First-principles data

According to MS2, NaN3 (space group R-3m) has a calculated band gap of 4.44 eV. According to HSE06 hybrid DFT, Ti6Ga2C (space group P4/mmm) has a lowest optical phonon at the zone centre (negative if imaginary) of 141.5 cm⁻¹. At the rVV10 level, Bi2Te5 (space group No. 12) shows a volume of 36.7 Å³/atom. At the r2SCAN meta-GGA level, Cs2NaInBr6 (space group Fm-3m) shows a volume of 34.8 Å³/atom. According to MACE-MPA-0 (machine-learned potential), AcK2LaS4 (space group No. 10) has a volume of 30.6 Å³/atom. According to PBEsol+SOC, VGe2 (space group P6222) (on the lattice of TiGe2) (remark: doubtful) has a largest spin moment on one atom of 0.156 μB. At the optB88-vdW level, hexagonal SnTi3 shows a lowest optical phonon at the zone centre (negative if imaginary) of 82.50 cm⁻¹. According to DFT (PBEsol), Cd2MgN4W (space group No. 121) has a bulk modulus of 129 GPa. According to DFT (PBEsol), AgOSeY (space group No. 166) (remark: without LO-TO splitting) has a highest zone-center phonon frequency of 475 cm-1. According to PET-MAD-S 1.6+D3(BJ) (machine-learned potential), Mo2S2Se4W (space group No. 8) (+2.4% [010] uniaxial strain) has a lowest optical phonon at the zone centre (negative if imaginary) of 94.68 cm⁻¹. At the PET-MAD-S 1.6 (machine-learned potential) level, Cu2HfSc2 (space group No. 164) shows an elastic constant C44 of 34.49 GPa, a Poisson's ratio (Hill average) of 0.355, a longitudinal speed of sound in a polycrystal of 4.195 km/s, a transverse speed of sound in a polycrystal of 1.989 km/s and an elastic Debye temperature of 248.5 K. According to DFT (PBEsol), ordered Hg0.6Zn0.4Te (space group No. 119) (+2.4% strain along the [001] axis, no transverse cell relaxation) has a lowest optical phonon at the zone centre (negative if imaginary) of 21.36 cm⁻¹. According to PBEsol+DMFT, CoKO2 (space group No. 129) ((001) plane strained biaxially by +2%) (remark: not the ground state) has a calculated band gap of 2.62 eV. According to r²SCAN+rVV10, ordered PbSe0.8Te0.2 (space group No. 160) has a calculated band gap of 0.71 eV. According to SevenNet-l3i5 (machine-learned potential), SnCdZnO3 (space group P-3m1) has a volume of 13.3 Å³/atom. At the PET-MAD-S 1.6 (machine-learned potential) level, AsCdSbSn (space group No. 24) shows a bulk modulus of 47 GPa. According to DFT (PBEsol), HgSiSr (space group No. 194) has a formation energy of -0.48 eV/atom. According to DFT-LDA, Cl2I2MgRb2 (space group No. 139) has a mean electronic relative permittivity of 2.886, a long-wavelength refractive index (mean over directions) of 1.699 and a birefringence (extraordinary less ordinary index) of -0.121. According to DFT (PBEsol), As4CaMg5 (space group No. 164) ((10-10) plane strained biaxially by -4.5%) has an energy relative to the unstrained cell of 29.75 meV/atom and a mean in-plane stress, positive in tension of -5.114 GPa. According to HSE06 hybrid DFT, Sn4Pb2SeTe5 (space group P3m1) has a calculated band gap of 0.31 eV. According to SOGGA, GaAl2BN4 (space group I-4) has a static dielectric constant of 9.6. According to r2SCAN meta-GGA, ordered Sr0.5Ca0.5Sb2 (space group No. 2) ((001) plane strained biaxially by +1%) has a lowest optical phonon at the zone centre (negative if imaginary) of 43.33 cm⁻¹. At the r2SCAN meta-GGA level, ordered Ga0.5Al1.5NP (space group No. 6) (+3% [001] uniaxial strain) shows a volume of 15.1 Å³/atom. According to r²SCAN+D3(BJ), HfSSe (space group P3m1) (at 0.5 GPa) has a change in volume of -1.618 %.